Formula & Functional & Calculated band gap [eV] & expt. \\
\hline
perovskite SrTaO2N & HSE & 2.04 & optical gap = 2.2 eV (perovskite, diffuse reflectance) \\